DFT results

PbO<sub>2</sub> (Pnnm, #58), (010) surface plane, slab thickness = 12.5 Å | SCAN+rVV10 (remark: doubtful: it includes the strain energy of another functional's geometry) | surface energy γ: 1.1 J m-2
Ba3As2S8 (P-3m1) | rSCAN | directionally averaged hole effective mass (harmonic mean): 0.778 m_0 | median of the optical transition energies: 6.463 eV
La2Au4Ag3 (Fmmm), (001) surface, 14.5 Å film | HSE12 (remark: doubtful: it includes the strain energy of another functional's geometry) | surface energy γ: 0.8 J m-2
RbZn<sub>4</sub>P<sub>3</sub> (R-3m, #166), substitutional C impurity at the P site (C<sub>P</sub>) (4-fold site), 1 of 12 replaced | DFT (r2SCAN) (remark: doubtful) | total spin moment m<sub>s</sub> of the cell: 0.485 μB | largest local magnetic moment (spin contribution): 0.047 μB
Ti<sub>3</sub>In (Pm-3m, #221) | BLYP | D(E) averaged from about 0.4 eV below to about 0.4 eV above E<sub>F</sub>: 1.463 states/eV per atom
Ti5Mo (P-1), (110) surface, 5.3 Å film | HSEsol | D(E) averaged from about 0.2 eV below to about 0.2 eV above E<sub>F</sub>: 0.806 states/eV per atom
SrLaAuGe (F-43m, #216) | DFT (PBEsol) | D(E) averaged from about 0.4 eV below to about 0.4 eV above E<sub>F</sub>: 0.351 states/eV per atom
ordered CdSn<sub>0.5</sub>Ge<sub>0.5</sub>As<sub>2</sub> (I-42m, #121) | hybrid DFT (HSE06) | D(E) averaged from about 0.4 eV below to about 0.4 eV above E<sub>F</sub>: 0.064 states/eV per atom
Co<sub>5</sub>NiCu<sub>10</sub> (Amm2, #38) | PET-OMat-S (machine-learned potential) | V/N: 11 Å^3/atom
Ta<sub>2</sub>Co (I4/mcm, #140) | DFT (PBEsol) | D(E) averaged from about 0.2 eV below to about 0.2 eV above E<sub>F</sub>: 0.833 states/eV per atom
SrAg<sub>8</sub>Ga<sub>4</sub> (P-1, #2), substitutional In impurity at the Ag site (In<sub>Ag</sub>) (10-fold site), 1 of 16 replaced | DFT (PBEsol) | D(E) averaged from about 0.4 eV below to about 0.4 eV above E<sub>F</sub>: 0.305 states/eV per atom
CoPt (R3m), (11-20) surface, 4.0 Å film | DFT (PBEsol) | surface energy γ: 2.4 J m-2